DFT results

Calculations on a Cl-on-O substitution in cubic BaFeO3 (1 in 24) with WC yield a near-Fermi-level density of states (DOS, window half-width ≈ 0.4 eV) of 0.236 states/eV per atom and an electron spin polarization in an energy window around EF of -25.11 %.
With r2SCAN, we obtain for a Se substitutional in hexagonal diamond Si (1 in 36) a unit-cell parameter a of 3.853 Å, a cell length c of 6.308 Å, an avg. dopant–NN distance (4 neighbors) of 2.529 Å and a lattice volume change on a per-atom basis of 0.723 %.
With r2SCAN, we obtain for Y4AlS3 in Cmmm a near-Fermi-level density of states (DOS, window half-width ≈ 0.4 eV) of 0.341 states/eV per atom.
With PBEsol, we obtain for Sr2FeNbO6 in P21/c (remark: not the ground state) a Debye temperature from elastic constants of 462.8 K.